First-principles data

low-density amorphous InGaZnO4 (5.24 g/cm³) with an O vacancy by HSE06 (relaxed in HSE06) (remark: a learned potential made the glass; not checked against measurements; the RPA puts such levels lower in energy) → std. dev. of the charge-state transition level ε(+2/0) over sites 0.40 eV, spread (1σ) of the +2/0 defect transition level over sites, once any downhill hop has occurred in each charge state 0.24 eV
one Cl atom replacing one O atom in amorphous In-Zn oxide (In:Zn atomic ratio 1:5) by hybrid DFT (HSE06) (remark: a learned potential made the glass; not checked against measurements; some sites trap no further electrons; some of its traps are shallow in r2SCAN, and may ionise in a larger cell) → std. dev. of the charge-state transition level ε(+1/-1) over sites 0.49 eV